DFT results

CuAg5Zn4Al2 (space group Pmm2, No. 25), (001) face / the study of adsorption in HSE06+D4 (starting from r²SCAN's structures) / ΔE_ads of H (HSE06-D4) -0.01 eV / energy of adsorption of CO from the D4-corrected HSE06 hybrid functional -0.67 eV / hydrogen adsorption energy minus CO adsorption energy from HSE06 with the D4 dispersion correction 0.66 eV
NaGdOs3Si3 (space group P4/nmm, No. 129) / r2SCAN / volumetric mass density 9.68 g/cc / energy above the convex hull of competing phases 119 meV per atom / cohesive energy 5.88 eV/atom / DOS at the Fermi level 0.46 per eV per atom
SrY2Rh9 (space group R-3m, No. 166) / r2SCAN / magnetic moment 0.00 μB per atom
Mn9Pt2B8 (space group I-4m2, No. 119) / r2SCAN / E_form -0.47 eV/atom
Hf2Zr3N6 (space group P-3m1, No. 164) / r2SCAN / E_form -1.81 eV/atom
Cs2AgCl3 (space group Pnma) / r²SCAN+rVV10 / volumetric mass density 3.95 g/cc / energy above the convex hull of competing phases 6 meV per atom / cohesive energy 3.21 eV/atom
Ca4Cu3Ga (space group Pmc21, No. 26), (010) face / r2SCAN / E_vac − E_F 2.93 eV
Sc2Hf3Ir3Cu2Sn2Sb3 (space group Imm2, No. 44), (100) face / r2SCAN / surface energy γ 1.73 J/m2
Rh2AgSn (space group Fm-3m, No. 225), (110) face, slab: large / BEEF-vdW, on RPBE's structures / ΔE_H2O* (BEEF-vdW) -0.23 eV / ΔE_NH3* (BEEF-vdW) -0.62 eV / BEEF-vdW adsorption energy of H2O relative to that of NH3 0.39 eV
Zr6As5N2H2 (space group R-3m, No. 166) / r²SCAN+D4 / modulus of rigidity 48 GPa / tensile modulus 121 GPa
ZrSn2O6 (space group P-31m, No. 162) / HSE06 / magnetic moment 0.00 μB per atom
Ba6MnNb4O18 (space group R-3m, No. 166) / HSE06 / calculated minimum direct energy gap 3.25 eV
GaAlSb2 (space group I-42d) / HSE06 / calculated minimum direct energy gap 1.58 eV / calculated band gap with SOC 1.19 eV
KYPt2 (space group P4/mmm, No. 123), (001) face / r2SCAN / E_vac − E_F 1.37 eV
Hg4BeSe5 (space group I-4, No. 82), (100) face / r2SCAN / ionization potential 5.48 eV
In4As3P (space group P-43m) / the study of doping limits (r²SCAN, against HSE06's band edges) / p-type doping limit relative to the valence band maximum -0.52 eV / E_C − E_F at the n-type doping limit -1.23 eV